## monoclinic Ir1 Mg2 Sn2 (space group C2/m, monoclinic), 193Ir Mössbauer effect
DFT-r2SCAN results
δ_IS (Ir, rel. to Ir metal): 0.19 mm/s